DFT results

Q: What does r²SCAN give for Ba₃ZrSn₂O₉ (#164)?
A: The mean atomic volume is 14.3 Å³/atom.

Task: estimate the PBE+D3(BJ) result for Ag₆O₂ClBr (#123) (remark: doubtful: it includes the strain energy of another functional's geometry).
Answer: formation energy per atom -0.10 eV per atom